Calculated properties

Calculations on Al<sub>2</sub>GeS (space group Pna2<sub>1</sub>, No. 33) with the study of doping limits (r2SCAN, against HSE06's band edges) yield an n-type pinning energy below the CBM of 0.473 eV.